First-principles data

- orthorhombic NaIO2F2 (Cmcm, no. 63): DFT-PBE G 13 GPa, E-modulus 34 GPa
- cubic LiMn2H4 (lithium manganese hydride) (Fd-3m, no. 227): DFT-r2SCAN highest magnetic moment on any atom 2.22 Bohr magnetons, saturation magnetisation μ_0M_s 1.14 T, modulus of the electron spin polarization P(E_F) 5 %, energy by which FM order is favored over the best competing order 29.4 meV per magnetic atom